DFT results

PET-OMat-S (machine-learned potential) gives Ni5PtCo2 (space group I4/mmm) a ΔHf of 0.0 eV atom⁻¹.
hybrid DFT (HSE06) gives In2SbS (space group P4/mmm) a ΔHf of -0.3 eV atom⁻¹.
hybrid DFT (HSE06) predicts that PbCdSn2Te4 (space group P2/m) has a ΔHf of -0.3 eV atom⁻¹.
DFT (LDA) predicts that CdInGaTe4 (space group I-4) (remark: doubtful: it includes the strain energy of another functional's geometry) has a ΔHf of -0.3 eV atom⁻¹.
r2SCAN+D3(BJ) predicts that LiYTeSe (space group R3m) has a ΔHf of -1.8 eV atom⁻¹.
PET-OMat-S (machine-learned potential) predicts that Hg2PbGeP4 (space group I-4) has a ΔHf of 0.1 eV atom⁻¹.
hybrid DFT (HSE06) gives TaVN2 (space group Cmc2_1) a ΔHf of -1.3 eV atom⁻¹.
DFT-PBEsol gives Ca4La4IrRu (space group I4/mmm) a ΔHf of -0.2 eV atom⁻¹.
r2SCAN+D3(BJ) gives In3GaTeSe3 (space group Pm) (remark: doubtful: it includes the strain energy of another functional's geometry) a ΔHf of -0.5 eV atom⁻¹.
DFT (r2SCAN) gives TaNb2Ag6In3 (space group Cmmm) a ΔHf of 0.2 eV atom⁻¹.
DFT (LDA) gives GaAlBAs3 (space group Imm2) a ΔHf of -0.1 eV atom⁻¹.
r2SCAN+SOC predicts that CsRbPbBrI3 (space group Imm2) has a ΔHf of -1.5 eV atom⁻¹.
DFT (LDA) predicts that Co2AlGe2 (space group P-3m1) has a ΔHf of -0.3 eV atom⁻¹.
SevenNet-0 (machine-learned potential) gives Hf2ZrRh (space group P4/mmm) a ΔHf of -0.5 eV atom⁻¹.
optB88-vdW gives Mg2Sn3PbAs4 (space group Pm) (remark: doubtful: it includes the strain energy of another functional's geometry) a ΔHf of -0.2 eV atom⁻¹.
DFT-PBEsol predicts that PbHg4Se5 (space group Imm2) has a ΔHf of -0.2 eV atom⁻¹.
DFT (r2SCAN) gives Ba2In6BiSb (space group Amm2) a ΔHf of -0.4 eV atom⁻¹.
DFT (r2SCAN) gives Ca3MgSe4 (space group Pm-3m) a ΔHf of -2.1 eV atom⁻¹.
DFT-PBEsol gives Ba2AuAl7 (space group P-4m2) a ΔHf of -0.3 eV atom⁻¹.
DFT (r2SCAN) predicts that TaNbWMo (space group I4/mmm) has a ΔHf of -0.1 eV atom⁻¹.
MACE-MPA-0 (machine-learned potential) gives Pb2HgZn3Te6 (space group P3m1) a ΔHf of -0.3 eV atom⁻¹.
LAK predicts that RbBaP (space group P6_3/mmc) has a ΔHf of -0.8 eV atom⁻¹.
rev-vdW-DF2 predicts that Sc3SnTe2 (space group Immm) has a ΔHf of -1.1 eV atom⁻¹.
DFT (r2SCAN) gives Ti2NbN3 (space group I4/mmm) a ΔHf of -1.7 eV atom⁻¹.
BLYP predicts that BaGaSiF (space group P4/nmm) (remark: doubtful: it includes the strain energy of another functional's geometry) has a ΔHf of -1.6 eV atom⁻¹.
hybrid DFT (HSE06) predicts that Cu6Ge2S (space group P-62m) (remark: doubtful: it includes the strain energy of another functional's geometry) has a ΔHf of 0.1 eV atom⁻¹.
DFT-PBEsol predicts that Mg2Bi3As (space group C2) has a ΔHf of -0.1 eV atom⁻¹.
DFT (LDA) predicts that SrSnS2 (space group Cm) has a ΔHf of -1.4 eV atom⁻¹.
DFT-PBEsol predicts that Ta2VMo2 (space group R-3m) has a ΔHf of -0.1 eV atom⁻¹.
PET-OMAD-S (machine-learned potential) predicts that Sr2Ca2Cd2P2BiSb (space group Cm) has a ΔHf of -0.9 eV atom⁻¹.
DFT (LDA) predicts that Mg6ZnO7 (space group I4/mmm) (remark: doubtful: it includes the strain energy of another functional's geometry) has a ΔHf of -3.0 eV atom⁻¹.
BEEF-vdW predicts that Sn5Ge2Pb3 (space group Imm2) has a ΔHf of 0.1 eV atom⁻¹.